chlorinated m-HfO₂(1̄11), Cl areal density 9.2 × 10¹⁴ cm⁻², reaction Hf(CH3)2* + Cl* + CH4(g) → Hf(CH3)3* + HCl(g) at a top Hf atom (originally bonded to 4 O and 3 Cl), 1.31 nm² cell by RPBE//r²SCAN+rVV10 (remark: not checked against measurements; includes the strain of a crowded layer; may include a rearrangement of the surface) → energy change on ligand uptake 2.35 eV
monoclinic InGaZnO₄ [P2/m, monoclinic], vacancy-Al pair (VZn–AlGa), Ga and Zn ordered in rows, charge -1, spin 1/2, about C1 symmetry, nucleus: O with 3 In at 2.09 to 2.10 Å, 3.07 Å from the atom with the most spin by HSE06 (remark: this charge is never the stable one) → a_iso(¹⁷O) -8.56 MHz, anisotropic part b of the ¹⁷O hyperfine interaction (A∥ = a_iso + 2b) -5.90 MHz, ¹⁷O C_Q 3.49 MHz, EFG asymmetry (V_xx − V_yy)/V_zz 0.17, integrated spin magnetization in the atom's Voronoi volume 0.033 electrons, net s-electron spin within the atom's projector augmented-wave sphere 0.001 electrons
bare (0001) face of ruthenium, reaction C4H11OSi* + H2O → SiMe3(OMe) + OH* at a full inhibitor layer of methoxytrimethylsilane (bound by SiMe3(OMe) → SiC4H11O* + ½ H2; 2.5 per nm²), 1.57 nm² cell by r²SCAN+rVV10 (remark: some of the layer's molecules broke further as it was packed) → d_TS(H–C) of the bond formed in the reaction 1.37 angstrom, d_TS(O–H) of the bond cleaved in the reaction 1.24 angstrom, C-Ru interatomic distance at the TS geometry (min. of 3 bonds broken in the reaction) 2.35 angstrom, longest carbon–ruthenium distance in the transition state among the 3 such bonds broken in the reaction 3.62 angstrom, d_TS(O–Ru) of the bond cleaved in the reaction 2.83 angstrom, lower bound on the saddle-point imaginary frequency 1214 1/cm
amorphous SiO2 with 1.4 free OH per nm², recoil ejection of H from the surface, kick along the outward normal to the H atom, which has 1 H-O bond to the surface and is outermost, 1.45 nm² cell at 0 K by r²SCAN+rVV10 on r²SCAN geometries (remark: not checked against measurements; a learned potential made the glass) → energy cost of removing a neutral hydrogen atom with all atomic positions fixed 5.37 eV
H-covered Si(001)-2×1, band of the bend of SiH bonded to B and two Si (mixed with the rock of BH2 bonded to two Si; the higher in wavenumber of 2 such; one mode per cell) at the reacting site after the step BH3(g) + H* → BH2* + H2(g) (at a surface Si atom), 2.4 nm² cell by PBEsol (remark: the product may have lower forms) → harmonic frequency ω 592 1/cm